First-principles data

1. rhombohedral Gd₂Re₂Ni₁₅ (space group R-3m): r²SCAN maximum local moment m_max 7.10 μB, saturation magnetisation μ_0M_s 0.40 T, absolute DOS spin polarization at E_F 37 %, energy of the lowest non-ferromagnetic order relative to the ferromagnetic state -13 meV per magnetic atom
2. Ce(CO3)F (space group P-62m): r²SCAN maximum local moment m_max 0.95 μB
3. monoclinic Li₂Mn₃O₂Se₂ (space group P2₁/m): r²SCAN maximum local moment m_max 3.92 μB, saturation magnetisation μ_0M_s 0.00 T, energy of the lowest non-ferromagnetic order relative to the ferromagnetic state -216.7 meV per magnetic atom
4. monoclinic Ba₉Sr₄₀Zn₂₆ (space group P2/m): r²SCAN (remark: the magnetic order is undecided) maximum local moment m_max 0.11 μB, saturation magnetisation μ_0M_s 0.01 T, absolute DOS spin polarization at E_F 3 %